DFT results

| formula | space group | case | theory | remark | substitution energy [eV] |
|---|---|---|---|---|---|
| YCuSi | P6$_{3}$/mmc | germanium substituting for silicon, 1 of 8 replaced | LDA | doubtful: it includes the strain energy of another functional's geometry | -0.1 |
| Ca$_{2}$LaFeO$_{6}$ | R$\bar{3}$ | manganese substituting for iron, 1 of 4 replaced | r2SCAN | not the ground state; doubtful | -0.8 |
| Pb$_{5}$HgTe$_{6}$ | C2/m | bromine substituting for tellurium (site 1 of 2), 1 of 24 replaced | GAM | doubtful: it includes the strain energy of another functional's geometry | -1.5 |
| Ba$_{4}$Ca$_{5}$ | I4/mmm | lanthanum substituting for barium, 1 of 12 replaced | r2SCAN | - | 0.5 |
| Al8PAs3Sb4 | Pm | In substituting for Al (site 7 of 8), 1 in 16 | PBEsol | - | 0.4 |
| Pd$_{2}$B | Pnnm | cadmium substituting for palladium, 1 of 16 replaced | LDA | doubtful: it includes the strain energy of another functional's geometry | 1.3 |
| Tb$_{2}$NiAs$_{2}$ | P6$_{3}$/mmc | silver substituting for nickel, 1 of 6 replaced | MACE-MPA-0 (machine-learned potential) | - | 1.0 |
| ZrO2 | P42/nmc | Ba substituting for Zr, 1 in 16 | rVV10 | doubtful: it includes the strain energy of another functional's geometry | 6.5 |
| Rb$_{2}$LaBiSe$_{4}$ | P2/m | zinc substituting for bismuth, 1 of 4 replaced | r2SCAN+D3(BJ)-ATM | doubtful: it includes the strain energy of another functional's geometry | 1.5 |
| Ni5B3 | Fmmm | Au substituting for Ni (4-fold site), 1 in 20 | r2SCAN | - | 3.0 |
| Ti$_{2}$ZnSn | I4/mmm | tantalum substituting for titanium, 1 of 18 replaced | HSE06 | - | 0.5 |
| Mg$_{2}$PdO$_{4}$ | Cmmm | iridium substituting for palladium, 1 of 4 replaced | PBEsol | - | 0.0 |
| Al4PAs3 | I-42m | Ge substituting for P, 1 in 5 | PBEsol+D3(BJ) | doubtful: it includes the strain energy of another functional's geometry | 2.2 |
| Pd$_{2}$Au$_{5}$Ag | Pbam | copper substituting for silver, 1 of 4 replaced | HSE06 | - | 0.0 |
| Mo2V2S5Te3 | P3m1 | I substituting for Te (site 1 of 3), 1 in 9 | r2SCAN+rVV10 | - | 0.4 |
| Ti$_{2}$Pd$_{5}$ | P$\bar{1}$ | manganese substituting for titanium, 1 of 8 replaced | PBEsol | - | 1.4 |